LAK run on monoclinic TiWNi2Si2 (P21/m) (remark: doubtful: it includes the strain energy of another functional's geometry) finished: heat of formation = -0.52 eV per atom
r2SCAN run on orthorhombic MgTaO3 (Cmcm) finished: heat of formation = -2.76 eV per atom
rev-vdW-DF2 run on rhombohedral P2Te2S (R-3m) finished: heat of formation = 0.06 eV per atom
r2SCAN run on orthorhombic Sb7GaP2As6 (Pmm2) finished: heat of formation = 0.20 eV per atom
r2SCAN run on cubic MgZrPdCd (F-43m) finished: heat of formation = -0.41 eV per atom
r2SCAN run on trigonal CoNiRu (P3m1) (remark: doubtful: it includes the strain energy of another functional's geometry) finished: heat of formation = 0.19 eV per atom
PBEsol run on trigonal Ti6PdSn (P3) finished: heat of formation = -0.39 eV per atom
HSE06 run on tetragonal Ca3BiClBr2 (P4/mmm) finished: heat of formation = -1.84 eV per atom